Simulation summary

Bi2CN2O2 (P63/mmc) | MACE-MPA-0 (machine-learned potential) | elastic tensor component C44 18.72 GPa | Voigt-Reuss-Hill Poisson ratio ν_VRH 0.388 | longitudinal sound speed in the polycrystalline material 4.442 km s⁻¹ | S-wave velocity of the polycrystalline material 1.903 km s⁻¹ | θD from elastic constants 254.7 K